{"compound": "(CH3)(SiH3)PH on a Si–Ge dimer of Si(100) at −1% strain", "method": "CCSD(T) embedded in MP2", "binding energy of the intact adsorbate [eV]": 1.53, "activation energy for hydrogen transfer [eV]": 0.724, "binding energy of the dissociated molecule [eV]": 2.59, "energy released on dissociation [eV]": 1.06}
{"compound": "CH3SH adsorbed on a Ge–Ge dimer of the Ge(100) surface under −3% strain", "method": "PySCF (PBE-D3)", "binding energy of the intact adsorbate [eV]": 0.937, "activation energy for hydrogen transfer [eV]": 0.113, "binding energy of the dissociated molecule [eV]": 2.09, "energy released on dissociation [eV]": 1.15}
{"compound": "(CH3)2PH bound to a Ge homodimer on the silicon (100) surface", "method": "CCSD(T) embedded in MP2", "binding energy of the intact adsorbate [eV]": 1.51, "activation energy for hydrogen transfer [eV]": 0.943, "binding energy of the dissociated molecule [eV]": 2.27, "energy released on dissociation [eV]": 0.759}
{"compound": "strained Si(100) (ε = −3%) with CH3PH2 adsorbed at a Ge–Ge surface dimer", "method": "CCSD(T) embedded in MP2", "binding energy of the intact adsorbate [eV]": 1.19, "activation energy for hydrogen transfer [eV]": 0.818, "binding energy of the dissociated molecule [eV]": 2.22, "energy released on dissociation [eV]": 1.03}
{"compound": "strained Si(100) (ε = +3%) with AsH3 adsorbed at a Ge–Ge surface dimer", "method": "CCSD(T) embedded in MP2", "binding energy of the intact adsorbate [eV]": 0.583, "activation energy for hydrogen transfer [eV]": 0.535, "binding energy of the dissociated molecule [eV]": 2.31, "energy released on dissociation [eV]": 1.73}
{"compound": "(CH3)(SiH3)NH/Si(100) (Si–Ge dimer site)", "method": "Serenity (CCSD(T)-in-PBE projector embedding)", "binding energy of the intact adsorbate [eV]": 1.52, "activation energy for hydrogen transfer [eV]": 0.751, "binding energy of the dissociated molecule [eV]": 2.79, "energy released on dissociation [eV]": 1.27}
{"compound": "CH3SeH adsorbed on a Ge–Ge dimer of the Ge(100) surface under −2% strain", "method": "CCSD(T) embedded in MP2", "binding energy of the intact adsorbate [eV]": 0.871, "activation energy for hydrogen transfer [eV]": 0.142, "binding energy of the dissociated molecule [eV]": 2.51, "energy released on dissociation [eV]": 1.64}
{"compound": "CH3SH on a Sn–Ge dimer of Si(100) at −1% strain", "method": "PySCF (PBE-D3)", "binding energy of the intact adsorbate [eV]": 0.679, "activation energy for hydrogen transfer [eV]": 0.339, "binding energy of the dissociated molecule [eV]": 1.67, "energy released on dissociation [eV]": 0.988}
{"compound": "(CH3)2PH at a Sn–Si heterodimer on −3%-strained Si(100)", "method": "CCSD(T) embedded in MP2", "binding energy of the intact adsorbate [eV]": 1.03, "activation energy for hydrogen transfer [eV]": 1.00, "binding energy of the dissociated molecule [eV]": 2.10, "energy released on dissociation [eV]": 1.07}
{"compound": "CF3PH2 adsorbed on a Ge–Ge dimer of the Ge(100) surface under +0.5% strain", "method": "CCSD(T) embedded in MP2", "binding energy of the intact adsorbate [eV]": 0.615, "activation energy for hydrogen transfer [eV]": 0.562, "binding energy of the dissociated molecule [eV]": 2.15, "energy released on dissociation [eV]": 1.54}